Simulation summary

ScCuBaS3 (Cmcm, orthorhombic) / an optimally tuned hybrid (PBE-based) / tuned SR EXX fraction: 29.9 % / Wannier spread Ω of the orbital used for tuning: 2.45 Å²
Ga2GeI8 (C2/m) / an optimally tuned hybrid (PBE-based) / tuned SR EXX fraction: 45.6 % / Wannier spread Ω of the orbital used for tuning: 2.35 Å²
AlGaCu2Te4 (C2, monoclinic) / an optimally tuned hybrid (PBE-based) / tuned SR EXX fraction: 31.9 % / Wannier spread Ω of the orbital used for tuning: 3.13 Å²
Li2KAs (Pmmn, orthorhombic) / an optimally tuned hybrid (PBE-based) / tuned SR EXX fraction: 35.2 % / Wannier spread Ω of the orbital used for tuning: 3.30 Å²
Mg2Te3O8 (C2/c) / an optimally tuned hybrid (PBE-based) / tuned SR EXX fraction: 25.7 % / Wannier spread Ω of the orbital used for tuning: 1.14 Å²
GaInAg2S4 (I-4, tetragonal) / an optimally tuned hybrid (PBE-based) / tuned SR EXX fraction: 27.2 % / Wannier spread Ω of the orbital used for tuning: 2.17 Å²
Cu3PSe3S (Cm, monoclinic) / an optimally tuned hybrid (PBE-based) / tuned SR EXX fraction: 25.2 % / Wannier spread Ω of the orbital used for tuning: 3.14 Å²
Na4WO5 (P-1) / an optimally tuned hybrid (PBE-based) / tuned SR EXX fraction: 25.4 % / Wannier spread Ω of the orbital used for tuning: 1.07 Å²
AlTaBr8 (Cmcm) / an optimally tuned hybrid (PBE-based) / tuned SR EXX fraction: 51.5 % / Wannier spread Ω of the orbital used for tuning: 1.71 Å²
CdAg2SiSeS3 (Cm, monoclinic) / an optimally tuned hybrid (PBE-based) / tuned SR EXX fraction: 28.7 % / Wannier spread Ω of the orbital used for tuning: 2.03 Å²
SrUO4 (Pbcm) / an optimally tuned hybrid (PBE-based) / tuned SR EXX fraction: 21.4 % / Wannier spread Ω of the orbital used for tuning: 1.21 Å²
Mg5TeSe4 (I-4m2, tetragonal) / an optimally tuned hybrid (PBE-based) / tuned SR EXX fraction: 44.5 % / Wannier spread Ω of the orbital used for tuning: 2.74 Å²
Li2NaSb (Fm-3m, cubic) / an optimally tuned hybrid (PBE-based) / tuned SR EXX fraction: 41.2 % / Wannier spread Ω of the orbital used for tuning: 3.43 Å²
YBO3 (Cmcm) / an optimally tuned hybrid (PBE-based) / tuned SR EXX fraction: 32.1 % / Wannier spread Ω of the orbital used for tuning: 1.20 Å²
Al2Sr3O6 (P1, triclinic) / an optimally tuned hybrid (PBE-based) / tuned SR EXX fraction: 31.5 % / Wannier spread Ω of the orbital used for tuning: 1.16 Å²
AlAgTe2 (I-42d, tetragonal) / an optimally tuned hybrid (PBE-based) / tuned SR EXX fraction: 34.8 % / Wannier spread Ω of the orbital used for tuning: 3.07 Å²